{"compound": "Si-N bond breaking by H2O (H3PO4-assisted, aqueous, Si3N4 cluster model Si(OH)3-NHSi(OH)3)", "system": "3 additional explicit water molecules, 1 M etchant, associative mechanism", "method": "LC-ωPBE-D3(BJ)/SMD//B3LYP-D4", "remark": "this method missed its lab check; ωB97M-V's Si-N barriers are far below those from measured etch rates", "ΔG‡ at 25 °C (maximum rise in G from the reactants or any prior minimum) [kJ mol⁻¹]": 46.8, "log10 of the Eyring rate constant per bond (s⁻¹) at 25 °C and 1 M etchant": 4.6}
{"compound": "aqueous Ga(OH)2(H2O)-AsH2 + H2SO4 reaction (Ga–As cleavage, GaAs cluster model)", "system": "reactants plus 3 explicit H2O, preformed etchant complex conc. 1 M, incoming group attaches to the metal first", "method": "r²SCAN-D4/SMD//B3LYP-D4", "remark": "this method missed its lab check; the metal has fewer neighbors than in many solids, so may react far more easily than its film; the metal may hold too few waters; ωB97M-V's barriers on metals are below measured ones", "free energy of activation ΔG_act (25 °C, max. rise from reactants or any prior minimum, even off-path) [kJ mol⁻¹]": 58.5, "log₁₀(k_TST/s⁻¹) per bond (25 °C, [preassociated etchant] = 1 M)": 2.6}